Simulation summary

- α-cristobalite SiO2(101) with 4.9 single silanols per nm², band of the O-H stretch of hydrogen-bonded OH bonded to Si (one mode per cell) at the reacting site after the step O-SiMe3* + AlMe2(OiPr) → O-AlMe(OiPr)* + SiMe4 (earlier: SiMe3(NMe2) binds at O-H and loses NMe2 as HNMe2), 1.6 nm² cell: r2SCAN+rVV10 (remark: the product may have lower forms) ⟨d⟩ of the stretching bonds 1.009 Å, k_∥ (Cartesian, interatomic, along the bond) 30.0 eV/Å², length of the H···O hydrogen bond 1.59 Å